Cs$_{2}$I$_{5}$Br [R3m] by r2SCAN+rVV10 → ΔE$_{f}$ -1.0 eV/atom